First-principles data

| Compound | System | Method | Length of the Hf–C bond that is cleaved in the reaction [Å] | Hf-C MBO (bond broken on reaction) | H-O distance (shorter bond that the reaction breaks) [Å] | H-O Mayer bond order (shorter bond that the reaction breaks) | H-O distance (longer bond that the reaction breaks) [Å] | H-O Mayer bond order (longer bond that the reaction breaks) |
|---|---|---|---|---|---|---|---|---|
| reactant complex of the gas-phase reaction Hf(CH3O)(MeCp)2(CH3) + HOSiH2OSiH2OH → Hf(OSiH2OSiH2OH)(CH3O)(MeCp)2 + CH4 | singlet; path: direct proton transfer from the second OH; second reactant: a molecular model of a pair of neighbouring silanols; surface modeled: silica | ωB97X-D3(BJ) | 2.25 | 1.15 | 0.97 | 0.85 | 0.98 | 0.86 |